Simulation summary

Crystal, Symmetry, Theory, Reflectance (450 nm) [%], Reflectance (550 nm) [%], Reflectance (633 nm) [%], Reflectance (650 nm) [%]
YSc₂Au₂, P4/mbm, r2SCAN, 45, 58, 61, 62
La₈NiAu₂, C2/m, r2SCAN, 62, 66, 66, 66
Pd₆GaGe, P4/mmm, r2SCAN, 64, 68, 65, 65
MgZr₄InN₂, P6̄m2, r2SCAN, 49, 51, 50, 50
Eu₃Rh₈B₆, Fmmm, r2SCAN, 45, 47, 51, 51
SrAgGa2, Cmcm, r2SCAN, 56, 59, 62, 63
Mg₆In₅Ga, Cmmm, r2SCAN, 82, 83, 77, 75
Y₃Pt₂Ag, Cmmm, r2SCAN, 27, 48, 51, 51